Computed values

H-covered (110) surface of diamond, neutral Ge atom on C's site, 1.07 nm² surface cell by r2SCAN+rVV10 → average bond length between Ge in the outermost atomic layer and its host neighbors 1.88 Å, average bond distance ⟨r⟩ to the surrounding host atoms for Ge in the second atomic plane 1.81 Å, bond length averaged over all bonds from a third-atomic-layer Ge atom to the host lattice 1.78 Å, average Ge–host bond length in the fourth layer 1.77 Å, average bond length between Ge and its host neighbors in the fifth atomic layer 1.77 Å